Simulation summary

TiN(001)/m-HfO2(010)/TiN(001) (+3.7 O/nm²), Ti atom (bonded to 5 N at 2.00 to 2.19 Å and 1 F at 2.21 Å; bonded to the added F; in the electrode's outer plane) at F on O's site (2.0 Å into the monoclinic HfO2(010) from the electrode's outer plane) in a stack; PBEsol ΔSCF on r²SCAN geometries (remark: atoms' shifts narrowly missed their lab check; one small model of the interface); Ti 2p BE shift vs. the same atom without the defect -0.35 eV; Ti 2p core-level shift in the initial-state approximation, with respect to the same atom in the absence of the defect -0.40 eV; final-state relaxation contribution to the Ti 2p BE shift vs. the same atom with no defect 0.05 eV